Computed values

[GW (G₀W₀@r²SCAN)] Bi3GaS3Te3 [Pm, no. 6], +2.4% biaxial strain in the (001) plane: theoretical lowest direct bandgap = 1.194 eV, median optical excitation energy = 3.493 eV
[hybrid DFT (HSE06)] Cu2GeSSe2 [Cmc21, no. 36], +2.25% shear strain between [100] and [010]: theoretical lowest direct bandgap = 1.142 eV, ΔE vs. the undeformed cell = 0.963 meV atom⁻¹, τ = 0.657 GPa
[DD-r²SCANH] CTe2 [P42/mnm, no. 136]: theoretical lowest direct bandgap = 2.506 eV
[PBEsol+D3(BJ)] In3Ga3Se4Te2, two-dimensional (2D) nanosheet: theoretical lowest direct bandgap = 1.315 eV
[r²SCAN+D4] HgN3 [P21/c, no. 14]: theoretical lowest direct bandgap = 2.898 eV
[hybrid DFT (HSE06)] Cd2Hf7O16 [R-3, no. 148]: theoretical lowest direct bandgap = 4.373 eV
[HSE06+D3] C6H3I3 [P212121], at 1.5 GPa: theoretical lowest direct bandgap = 3.954 eV
[WC] BeCu2GeS4 [I-4, no. 82]: theoretical lowest direct bandgap = 1.155 eV
[HSEsol] Mg4Nb2O9 [P3]: theoretical lowest direct bandgap = 3.809 eV
[hybrid DFT (HSE06)] SrGe2I6 [C2/m]: theoretical lowest direct bandgap = 3.095 eV
[hybrid DFT (HSE06)] CaIn2SrCl6 [R3]: theoretical lowest direct bandgap = 4.716 eV
[DD-PBE0] cubic ZnO2, +1% uniaxial strain along [110]: theoretical lowest direct bandgap = 5.071 eV, median optical excitation energy = 12.56 eV